{"formula": "MgGe2ZnO4", "sg": "Cmmm, No. 65", "xc": "RPBE", "remark": "doubtful: it includes the strain energy of another functional's geometry", "energy of mixing ΔE_mix (reference states: Mg3ZnO4 and Ge3ZnO4, both in space group Cmmm) [meV per atom]": 69.90}